[r2SCAN] amorphous In-Ga-Zn oxide (In:Ga:Zn = 2:3:1), Ga atom (with a share of the trapped electrons; neighbours O at 1.86, 1.90 and 1.96 Å; nearest metal In at 2.72 Å; 3.88 Å from the defect) at interstitial H (charge -1; as a hydroxyl; nearest metals Zn at 2.4 Å, In at 2.5 Å, In at 2.5 Å, In at 2.6 Å and In at 2.9 Å) (remark: such values missed their lab check; a learned potential made the glass; metals trap two of the electrons, and in HSE06 such forms are almost never as stable as charge +1; includes a lasting rearrangement of the glass): quadrupole coupling C_Q of ⁷¹Ga = -15.7 MHz, field-gradient asymmetry η = 0.79
[r2SCAN] InGaZnO4 in a low-density amorphous state at 5.24 g/cm³, Ga atom (bonded to 4 O; 1.99 Å from the defect) at an O vacancy (charge +2; the missing O was bonded to 1 In and 2 Ga; nearest metals Ga at 1.9 Å, Ga at 2.0 Å, In at 2.6 Å, In at 3.0 Å and Zn at 3.5 Å) (remark: such values missed their lab check; a learned potential made the glass): quadrupole coupling C_Q of ⁷¹Ga = 20.7 MHz, field-gradient asymmetry η = 0.48